[DFT-r2SCAN] Ca2 Hf1 O6 Ti1 (I4/m), under 6 GPa pressure (remark: doubtful): electron effective mass = 1.05 mₑ
[DFT-HSE06] Ba2GeTe3 (P-3m1): bulk modulus K = 36 GPa
[rev-vdW-DF2] S2 Sb4 Se1 (R-3m): calculated E_g = 0.00 eV
[DFT (LDA)] MnSnSe4 (P2/m), spins parallel: volume per atom = 21.9 Å^3/atom
[DFT-r2SCAN] C11b Cr2Al (I4/mmm), uniaxially strained by +1.5% along [001]: average Poisson strain = -0.369 %
[DFT-r2SCAN] MgGaSiN3 (Cc), -1% biaxial strain in the (001) plane: volume per atom = 10.7 Å^3/atom
[DFT-PBEsol] La1 Nb1 S4 (I41/a): heat of formation = -1.33 eV atom⁻¹
[PET-OMat-S (machine-learned potential)] Cr3 Ta2 W6 (C2/m): heat of formation = 0.06 eV atom⁻¹
[DFT-HSE06] Br3 Cu1 Fr4 (Cmmm): threshold energy for strong absorption (10 per micrometer) = 2.826 eV, R(589 nm) = 9.359 %, refractive index at 589 nm = 1.882, 589 nm extinction coefficient = 0.000, refractive index at 193 nm = 1.633, 193 nm extinction coefficient = 0.292
[rev-vdW-DF2] SnCd4Se4Te (R3m): N(E) within ~0.2 eV of E_F = 0.141 states/eV per atom
[M08-HX] ScInTe3 (Cmc21), -3% uniaxial strain along [100]: calculated E_g = 3.44 eV
[MACE-MPA-0 (machine-learned potential)] Eu2 O2 Te1 (P-3m1): shear modulus (VRH average) = 17.14 GPa, Young's modulus (Voigt–Reuss–Hill average) = 47.01 GPa, elastic tensor component C11 = 86.80 GPa, elastic tensor component C12 = 67.46 GPa, elastic tensor component C13 = 36.12 GPa, elastic tensor component C33 = 97.60 GPa